compound & symmetry & case & theory & share of the ballistic conductance carried by surface states (over 75% of their weight within 5 Å of the surface) [%] \\
\hline
CoSi2 & Fm-3m, no. 225 & freestanding 3.99-nm-thick (111)-oriented thin film, atomic layers: 39, termination: Si on Co (both surfaces), as-cut outer layer spacing: 0.77 Å, temperature: 300 K, current direction: [10-1], projection: atomic spheres & DFT-r2SCAN & 4 \\